DFT results

When baddeleyite-type HfO2 is calculated with r²SCAN+rVV10 (remark: doubtful: it includes the strain energy of another functional's geometry), the total energy with respect to the Pca21 structure is -16.58 meV/atom.